CsRbCd2SbAs (space group P1)
functional: LDA
density of states within about 0.4 eV of the Fermi level: 0.105 states/eV per atom